aqueous conversion of [Sn(C2H8N2)(C2H9N2)(OH)]²⁺ (distorted seesaw, singlet, ligand bound by 3 amine N, protonated at amine N) to [Sn(C2H8N2)2]²⁺ (seesaw, singlet, ligand bound by 4 amine N), balanced by liquid water; ligand, in any protonation state: ethylenediamine
functional: LC-ωPBE-D3(BJ)/SMD//B3LYP-D4 with no outer waters
remark: not checked against measurements
ΔG° at 25 °C: -20.7 kJ/mol

the reaction CHC(C)CHCHC* → CHCCHCHC* + C* on Al-terminated Ni2Al3(10-11)
functional: RPBE//rev-vdW-DF2
remark: not checked against measurements
ΔrE for separately adsorbed species: -0.64 eV

amorphous In-Ga-Zn oxide (In:Ga:Zn = 2:1:1), O atom (bonded to 3 In and 1 Ga; 3.31 Å from the defect) at an O vacancy with one H 2.1 Å away (charge -1; as H on metal; the missing O was bonded to 2 Ga and 1 Zn; the metals nearest to the vacant site are Ga at 1.6 Å, Zn at 1.9 Å, Ga at 1.9 Å, Ga at 2.7 Å and Zn at 3.4 Å)
functional: r²SCAN
remark: not checked against measurements; a learned potential made the glass; it may ionize in a larger cell; metals trap two of the electrons, and in HSE06 such forms are almost never as stable as charge +1; without the cell's charged background, about 0.2 eV higher per unit of positive charge; with the core hole its sign may differ
ΔEB(O 1s, initial state) with respect to the pristine-film O average: 0.41 eV
initial-state chemical shift of the O 1s XPS binding energy from the same atom's defect-free value: -0.02 eV

elementary step Rh(acac)(CO)2* → Rh(CH3C(O)CHC(CH2)O)(CO)2* + H* on Al-precovered Rh(211) (5.6 Al/nm²), 1.78 nm² cell, acac: acetylacetonate
functional: harmonic transition-state theory on optB88-vdW//rev-vdW-DF2
remark: the same calculation in rev-vdW-DF2 missed its lab check on clean surfaces' barriers; may be too fast, as any rise to the separated fragments isn't counted
common logarithm of the reaction probability per molecule striking the surface from the gas at 300 °C: 0.0

WSe2 6-layer with stacking sequence AbA/BcB/AbA/CaC/AbA/BcB, sites lettered from the bottom, anions in capitals
functional: optB86b-vdW
remark: not checked against measurements; sensitive to the choice of valence shells
interplanar spacing across the van der Waals gap between layers 1 and 2 from the bottom: 3.196 angstrom
interplanar spacing across the van der Waals gap between layers 2 and 3 from the bottom: 3.196 angstrom
interplanar spacing across the van der Waals gap between layers 3 and 4 from the bottom: 3.198 angstrom
interplanar spacing across the van der Waals gap between layers 4 and 5 from the bottom: 3.197 angstrom
interplanar spacing across the van der Waals gap between layers 5 and 6 from the bottom: 3.197 angstrom

protolytic elimination of CH3OH from Si(OCH3)4 + HI to form SiI(OCH3)3 in the gas phase
functional: PW6B95-D3(BJ)//ωB97X-D3(BJ)
remark: the same calculation in ωB97M-V missed its lab check on activation energies
H(TS) − H(separated reactants) at 298 K on the singlet (S = 0) surface: 70.4 kJ/mol

gallium(III) nitride (GaN) in P63mc, Mg substituting for Ga at an a-type threading edge dislocation (TED), Burgers vector 1/3⟨11-20⟩, line along [0001], glide plane (1-100), core structure: 8 ring, one defect per 10.4 Å of line
functional: HSE06 on r2SCAN geometries
remark: the same calculation in r2SCAN missed its lab check in Si; the clean core has a lower form, which was corrected for
dislocation binding energy for a Fermi level 0.65 eV above the valence band maximum, positive if attractive: 1.21 eV
dislocation binding energy for a Fermi level 2.84 eV above the valence band maximum, positive if attractive: 1.11 eV

OH-covered Si(111), one OH per surface Si, after OH→Cl exchange of 2.6 groups per nm², reaction OH(surface) + 1/2 Cl2(g) → Cl(surface) + 1/2 O2(g) + 1/2 H2(g), 1.15 nm² cell
functional: r2SCAN+rVV10
remark: this method missed its lab check on metals
integral reaction energy at this coverage, averaged from zero coverage: 1.34 eV

zincblende aluminium phosphide in F-43m, Sr dopant on an Al site
functional: HSE
remark: not checked against measurements
q_max (stable charge states): 1 e
lowest stable defect charge state: -1 e

amorphous In-Ga-Zn-O (In:Ga:Zn = 1:4:1), Ga atom (bonded to 5 O; 2.55 Å from the defect) at interstitial H (charge -1; as a hydroxyl; nearest metals Ga at 2.3 Å, Ga at 2.5 Å, Ga at 2.5 Å, Ga at 2.6 Å and Ga at 2.7 Å)
functional: r²SCAN
remark: not checked against measurements; a learned potential made the glass; it may ionize in a larger cell; metals trap two of the electrons, and in HSE06 such forms are almost never as stable as charge +1; without the cell's charged background, about 0.2 eV higher per unit of positive charge; with the core hole its sign may differ
ΔEB(Ga 1s, initial state) with respect to the pristine-film Ga average: 0.33 eV
initial-state chemical shift of the Ga 1s XPS binding energy from the same atom's defect-free value: 0.17 eV

rearranged form of amorphous SiO2 with free OH, then modified (added HF: 0.7 per nm²), recoil ejection of SiF(OH) from the surface, kick along the outward normal to the group SiF(OH) as a whole, which has 2 Si-O bonds to the surface and whose Si lies 1.39 Å below the highest atom, 1.45 nm² cell at 0 K
functional: r2SCAN+rVV10 on r2SCAN geometries
remark: not checked against measurements; a learned potential made the glass
unrelaxed removal energy of neutral SiF(OH) (all atoms fixed): 11.21 eV

balanced reaction WF6(g) + 6 Zn(C2H5)2(g) ⟶ W(s) + 3 H2(g) + 6 C2H4(g) + 6 Zn(C2H5)F(g)
functional: ωB97M(2) with measured sublimation enthalpies
remark: the same calculation in ωB97M-V missed its lab check
reaction enthalpy at 298 K: 4.06 eV

substitutional nitrogen (N_O) near the interface in an amorphous Al2O3-on-InGaZn4O7 stack, both layers amorphous, 0.3 Å into the amorphous Al2O3 from interface 1
functional: r²SCAN
remark: one site in one model; a metastable level in HSE06; the glass itself may hold the carrier; includes a wider rearrangement of the stack; the same calculation in HSE06 missed its lab check
defect level (+1/0) above EV of a-InGaZn4O7: 0.16 eV
defect level (0/-1) above EV of a-InGaZn4O7: 0.52 eV

surface reaction CHCHCHCHCCH2C(ads) + O(ads) → CHCCHCHCCH2C(ads) + OH(ads) on Ir(100)
functional: harmonic transition-state theory on optB88-vdW//rev-vdW-DF2
remark: the same calculation in rev-vdW-DF2 missed its lab check on barriers
200 °C forward rate constant per site at unit coverages, log10(k/s⁻¹): -0.4
300 °C forward rate constant per site at unit coverages, log10(k/s⁻¹): 2.0
400 °C forward rate constant per site at unit coverages, log10(k/s⁻¹): 3.7
log10(k_rev/s⁻¹) at 300 °C, per site at unit coverages: -3.5

gas-phase ligand exchange MnCp2 + AlCl3 → MnCpCl + AlCpCl2
functional: ωB97X-D3(BJ)
length of the reacting Al–Cl bond in the second reactant: 2.07 angstrom
second-reactant Mayer bond order for the Al–Cl bond that undergoes reaction: 1.27
Hirshfeld charge of the aluminum atom in the second reactant: 0.54 e

a-InZnO (In:Zn = 5:1), In atom (bonded to 5 O and 1 H; to 5 O without the defect; 2.27 Å from the defect) at interstitial H (charge -1; as H on metal; nearest metals In at 1.8 Å, In at 2.3 Å, In at 2.5 Å, In at 3.1 Å and In at 3.1 Å)
functional: r²SCAN
remark: such values missed their lab check, which had only other elements; a learned potential made the glass; usually not the lowest form at this charge; includes a lasting rearrangement of the glass; the sign means little, as η is near 1
¹¹⁵In NMR quadrupolar coupling parameter C_Q: 286 MHz
electric field gradient asymmetry parameter: 0.93

fluorinated wurtzite ZnO(10-10), with 11.9 F per nm², ligand transfer F* + BI3 → I* + BFI2, which hands I to a top Zn atom (originally bonded to 4 F and 1 O), 1.34 nm² cell
functional: ωB97M-V//r2SCAN+rVV10
remark: r2SCAN+rVV10 missed its lab check on barriers; a higher saddle may lie on the way; the product has a lower form; the surface is metastable, as it has a lower form
overall barrier height with desorption, max(Ej − Ei) for state j after state i: 0.79 eV

amorphous In-Ga-Zn-O (In:Ga:Zn = 2:3:1), O atom (bonded to 2 In and 2 Ga at 1.88 to 2.29 Å), defect-free, quenched sample 5
functional: HSE06 on r2SCAN geometries
remark: such values missed their lab check; a learned potential made the glass
¹⁷O quadrupolar coupling constant C_Q: -2.84 MHz

alpha-aluminium oxide in R-3c, Ge dopant on an Al site adjacent to a Ge dopant on an Al site, charge +1, spin 1/2, about C3 symmetry, nucleus: O with 2 Al at 1.85 to 1.88 Å and 1 Ge at 1.93 Å, 2.25 Å from the atom with the most spin, mean of 3 alike
functional: HSE
remark: this charge is never the stable one
oxygen-17 hyperfine interaction tensor eigenvalue closest to zero: -46.6 MHz
¹⁷O HFC principal value Aii (second largest in magnitude): -46.9 MHz
largest-magnitude principal value of the ¹⁷O hyperfine tensor: -80.1 MHz
core spin-polarisation contribution to A_iso(¹⁷O): 8.32 MHz

first-order saddle point on the gas-phase protolysis pathway from SiHCl2I + HI to SiHClI2 + HCl, singlet path
functional: ωB97X-D3(BJ)
bond-forming H···Cl distance: 1.38 angstrom
Mayer bond index for the forming H-Cl bond: 0.70

an SnS-type monolayer of Ge2SSe (Ge and S above, Ge and Se below), in a form with no polar shift, on its own relaxed lattice
functional: GGA-PBEsol
remark: not checked against measurements
E − E_polar: 41.92 meV per 4-atom cell

bare m-HfO2(-111) surface, Cl atom (in Cl5W; bonded to W; Cl-W 2.34 Å) of reacted WCl6 (split into Cl5W (on Hf and O) and Cl (on Hf)), coverage 0.76 per nm²
functional: r2SCAN on r2SCAN+rVV10 geometries
remark: other products may be lower
Bader atomic charge q(Cl) in the electronic ground state: -0.50 e

TiN(111) with a complete NH monolayer at the would-be N positions, C atom (in C4H12NSi; bonded to 2 H, N and C; one of 2 alike) of the adsorbed product of the step N-H* + SiH2(NEt2)2 → N-SiH2(NEt2)* + HNEt2, coverage 1.08 per nm²
functional: r2SCAN ΔSCF on r2SCAN+rVV10 geometries
remark: not checked against measurements; an idealized termination; the product may have lower forms
initial-state part of the C 1s shift (relative to C bonded to 2 H, N and C in gaseous SiH2(NEt2)2, after adding the adsorbate-free surface's work function): -0.33 eV

fluorinated anatase TiO2(101), with 5.2 terminal F and 5.2 bridging F per nm², after adsorbing 0.9 HF per nm², 1.16 nm² cell
functional: RPBE//r2SCAN+rVV10
change in the vacuum level from the unmodified surface, with potentials aligned deep in the slab: -0.04 eV